niobium vanadium molybdenum telluride (NbV<sub>2</sub>MoTe<sub>8</sub>) (Pmm2) / r2SCAN+rVV10 / magnetisation 0.046 T / spin polarisation at Fermi level 42 %
yttrium palladium antimonide (Y<sub>5</sub>PdSb<sub>2</sub>) (Pnma) / r2SCAN+rVV10 / magnetisation 0.065 T / spin polarisation at Fermi level 18 %
potassium thallium plutonium sulfide (K<sub>3</sub>TlPu<sub>2</sub>S<sub>6</sub>) (C2/m) / r2SCAN+rVV10 / magnetisation 0.29 T
potassium sodium nickel oxide (KNa<sub>2</sub>Ni<sub>2</sub>O<sub>4</sub>) (P2<sub>1</sub>/c) / r2SCAN+U / magnetisation 0.093 T
barium strontium copper oxide (BaSr<sub>2</sub>Cu<sub>3</sub>O<sub>6</sub>) (P4/mmm) / r2SCAN+U / magnetisation 0.024 T / spin polarisation at Fermi level -69 %
thallium copper plutonium sulfide (TlCuPuS<sub>3</sub>) (Cmcm) / r²SCAN / magnetisation 0.33 T
calcium scandium zirconium oxide (Ca<sub>2</sub>ScZrO<sub>6</sub>) (P2<sub>1</sub>/c) / r²SCAN / magnetisation 0.091 T / spin polarisation at Fermi level -100 %
intermetallic ZrTa<sub>4</sub>Ru<sub>5</sub> (P4/mmm) / r²SCAN / magnetisation 0.017 T / spin polarisation at Fermi level 26 %
intermetallic TaMo<sub>3</sub>Fe<sub>8</sub> (P3m1) / r²SCAN / magnetisation 1.54 T / spin polarisation at Fermi level 2 %
rubidium neptunium plutonium selenide (Rb<sub>3</sub>NpPu<sub>2</sub>Se<sub>6</sub>) (C2/m) / r2SCAN+rVV10 / magnetisation 0.43 T
ScFeCo4 (F-43m) / r²SCAN / magnetisation 1.37 T / spin polarisation at Fermi level -75 %
rubidium calcium plutonium sulfide (Rb<sub>3</sub>CaPu<sub>2</sub>S<sub>6</sub>) (C2/m) / r2SCAN+rVV10 / magnetisation 0.31 T / spin polarisation at Fermi level 100 %
scandium gallium antimonide (Sc<sub>5</sub>Ga<sub>2</sub>Sb) (I4/mcm) / r²SCAN / magnetisation 0.14 T / spin polarisation at Fermi level 70 %
intermetallic NiIr<sub>2</sub> (Cm) / r²SCAN / magnetisation 0.45 T / spin polarisation at Fermi level -22 %
intermetallic BaRh<sub>2</sub>Zn (R3m) / r²SCAN / magnetisation 0.045 T / spin polarisation at Fermi level -74 %
intermetallic CrAu<sub>3</sub> (Pm-3m) / r²SCAN / magnetisation 0.79 T / spin polarisation at Fermi level -22 %